Simulation summary

| Compound | Symmetry | System | Theory | Remark | Surface energy γ [J/m2] |
|---|---|---|---|---|---|
| InAuMg(30-32) surface | P-62m, hexagonal | - | r2SCAN meta-GGA | - | 0.72 |
| Mn2ZnTe4(100) surface | Fd-3m, cubic | - | r2SCAN meta-GGA | - | 0.33 |
| AlNdSrO4(110) surface | I4mm, tetragonal | - | r²SCAN+rVV10 | - | 1.64 |
| TlPbCuAs2S5 | P-1 | (221) surface | r²SCAN+rVV10 | perhaps lowered by a distortion | 0.37 |
| Zn7Sr2(10-11) surface | R-3m, rhombohedral | - | r2SCAN meta-GGA | - | 0.74 |
| AlCuTa(311) surface | Amm2, orthorhombic | - | r2SCAN meta-GGA | - | 2.37 |
| GaSn2Bi | R3m | (10-11) surface | r2SCAN meta-GGA | - | 0.65 |
| Fe2BaAs2(103) surface | I4/mmm, tetragonal | - | r2SCAN meta-GGA | - | 0.70 |
| CaNb2O6 | Pbcn | (010) surface | DFT (PBEsol) | - | 0.85 |
| Rh8Sr3B6(012) surface | Fmmm, orthorhombic | - | r2SCAN meta-GGA | - | 1.68 |
| Y6CdTl5 | Cmmm | (010) surface | r2SCAN meta-GGA | - | 0.83 |
| Sm4IrTl | F-43m | (311) surface | r2SCAN meta-GGA | - | 1.10 |